[r2SCAN+U] Y2Co(SO4)2(TeO3)2 (P-1): EFG Vzz (Y) = -5.83 ×10²¹ V/m², EFG asymmetry (Y) = 0.47, EFG Vzz (Co) = 10.5 ×10²¹ V/m², EFG asymmetry (Co) = 0.44, magnitude of e²qQ/h at the Co site = 107 MHz, highest nuclear quadrupole resonance frequency of cobalt = 22.4 MHz
[r2SCAN] Th2N2S (P-3m1): bulk elastic modulus = 129 GPa
[r2SCAN] AgAlGeS4 (I-4): energy offset between the first and second valence bands = 0.50 eV
[r2SCAN] rubidium uranium iridium oxide (Rb2U3IrO12) (R-3m): magnetization M = 0.00 Bohr magnetons per atom